crystal; system; functional; remark; result
aqueous cleavage of the Si-O bond of Si(OH)2-O in the ring Si(OH)2O(Si(OH)2O) (a cluster model of strained SiO2) by OH⁻; 3 additional explicit H₂O, etchant at 1 mol L⁻¹, associative reaction path; ωB97M-V/C-PCM//B3LYP-D4; this method missed its lab check; "free energy of activation ΔG_act (25 °C, max. rise from reactants or any prior minimum) 40.7 kJ mol⁻¹; decadic logarithm of the Eyring–Polanyi rate per bond in s⁻¹ at 25 °C with etchant at 1 mol dm⁻³ 5.7"
aqueous acid attack by H₃O⁺ on cluster-modeled SiBN (B(OH)₂-NHSiH₃) with hydrolytic B-N bond rupture; 3 added explicit waters, c(etchant) = 1 mol/L, associative path instead of the lowest path located; ωB97M-V/C-PCM//B3LYP-D4; this method missed its lab check; free energy of activation ΔG_act (25 °C, max. rise from reactants or any prior minimum) 52.8 kJ mol⁻¹
aqueous Si-N scission with OH⁻ as the etching species (Si(CH₃)(NH₂)₂-NHSiH₃ cluster for SiCN); 3 added explicit waters, c(etchant) = 1 mol/L, associative path instead of the lowest path located; ωB97M-V/C-PCM//B3LYP-D4; "this method missed its lab check; ωB97M-V's Si-N barriers are far below those from measured etch rates"; free energy of activation ΔG_act (25 °C, max. rise from reactants or any prior minimum) 97.5 kJ mol⁻¹
F⁻-induced Ge-Ge bond breaking in GeH₂(GeH₃)-GeH₃ (a germanium cluster model) in water; with 3 extra water molecules treated explicitly, 1 mol L⁻¹ etchant, direct pathway involving no adduct; ωB97M-V/C-PCM//B3LYP-D4; "this method missed its lab check; ωB97M-V's barriers for Ge and SiGe are far above those from measured etch rates"; "free energy of activation ΔG_act (25 °C, max. rise from reactants or any prior minimum) 148.0 kJ mol⁻¹; decadic logarithm of the Eyring–Polanyi rate per bond in s⁻¹ at 25 °C with etchant at 1 mol dm⁻³ -13.1"
the aqueous cleavage of the W-O bond of WO2(OH)-OWO2OH (a cluster model of WO3) by HF; 3 further explicit waters, etchant at 1 mol/L, a path on which the metal first binds the new group; LC-ωPBE-D3(BJ)/SMD//B3LYP-D4; "this method missed its lab check; the metal has fewer neighbors than in many solids, so may react far more easily than its film; the metal may hold too few waters; ωB97M-V's barriers on metals are below measured ones; forms with a further bridge, which can be much lower, were left out"; "free energy of activation ΔG_act (25 °C, max. rise from reactants or any prior minimum) 45.9 kJ mol⁻¹; decadic logarithm of the Eyring–Polanyi rate per bond in s⁻¹ at 25 °C with etchant at 1 mol dm⁻³ 4.8"
Si-Si bond cleavage in SiH(SiH₃)₂-SiH₃ (a cluster model of silicon) by NH₃ in aqueous solution; with 3 extra water molecules treated explicitly, 1 mol L⁻¹ etchant, direct pathway involving no adduct; DLPNO-CCSD(T)/CBS//B3LYP-D4 plus ωB97M-V/SMD solvation; this method missed its lab check; "free energy of activation ΔG_act (25 °C, max. rise from reactants or any prior minimum) 158.2 kJ mol⁻¹; decadic logarithm of the Eyring–Polanyi rate per bond in s⁻¹ at 25 °C with etchant at 1 mol dm⁻³ -14.9"
the aqueous cleavage of the P-O bond of PO(OH)2-OSi(OH)3 (a cluster model of phosphosilicate glass) by H3PO4; 3 further explicit waters, etchant at 1 mol/L, an alternative to the lowest path found, dissociative path; ωB97M-V/SMD//B3LYP-D4; "this method missed its lab check; rough, as a constrained structure stands in for a saddle"; free energy of activation ΔG_act (25 °C, max. rise from reactants or any prior minimum) 162.2 kJ mol⁻¹
aqueous cleavage of the Si-O bond of Si(CH3)3-OSi(OH)3 (a cluster model of a silylated oxide or low-k film) by H3PO4; with 3 extra water molecules treated explicitly, 1 mol L⁻¹ etchant, direct pathway involving no adduct; r2SCAN-D4/SMD//B3LYP-D4; this method missed its lab check; "free energy of activation ΔG_act (25 °C, max. rise from reactants or any prior minimum) 102.5 kJ mol⁻¹; decadic logarithm of the Eyring–Polanyi rate per bond in s⁻¹ at 25 °C with etchant at 1 mol dm⁻³ -5.2"
aqueous Si(OH)₃-CH(SiH₃)₂ + HF reaction (Si-C cleavage, SiC or SiCO cluster model); 3 additional explicit H₂O, etchant at 1 mol L⁻¹, associative reaction path; r2SCAN-D4/SMD//B3LYP-D4; this method missed its lab check; "free energy of activation ΔG_act (25 °C, max. rise from reactants or any prior minimum) 121.8 kJ mol⁻¹; decadic logarithm of the Eyring–Polanyi rate per bond in s⁻¹ at 25 °C with etchant at 1 mol dm⁻³ -8.5"
NH₃-facilitated water attack on cluster-modeled SiGe (GeH₂(SiH₃)-SiH₃) with Ge-Si bond rupture in an aqueous medium; with 3 extra water molecules treated explicitly, 1 mol L⁻¹ etchant, direct pathway involving no adduct; LC-ωPBE-D3(BJ)/SMD//B3LYP-D4; "this method missed its lab check; ωB97M-V's barriers for Ge and SiGe are far above those from measured etch rates"; "free energy of activation ΔG_act (25 °C, max. rise from reactants or any prior minimum) 162.6 kJ mol⁻¹; decadic logarithm of the Eyring–Polanyi rate per bond in s⁻¹ at 25 °C with etchant at 1 mol dm⁻³ -15.7"
aqueous Ge-Si scission with OH⁻ as the etching species (Ge(OH)₂F-SiH₃ cluster for SiGe); 3 additional explicit H₂O, etchant at 1 mol L⁻¹, associative reaction path; ωB97M-V/C-PCM//B3LYP-D4; "this method missed its lab check; ωB97M-V's barriers for Ge and SiGe are far above those from measured etch rates"; "free energy of activation ΔG_act (25 °C, max. rise from reactants or any prior minimum) 110.0 kJ mol⁻¹; decadic logarithm of the Eyring–Polanyi rate per bond in s⁻¹ at 25 °C with etchant at 1 mol dm⁻³ -6.5"
Si–H oxidation in SiH(GeH₃)₂–H (SiGe model cluster) by HO₂⁻(aq); 3 extra explicit H2O, [etchant] = 1 M, multistep oxidation pathway; r2SCAN-D4/SMD//B3LYP-D4; this method missed its lab check; "free energy of activation ΔG_act (25 °C, max. rise from reactants or any prior minimum) 40.4 kJ mol⁻¹; decadic logarithm of the Eyring–Polanyi rate per bond in s⁻¹ at 25 °C with etchant at 1 mol dm⁻³ 5.7"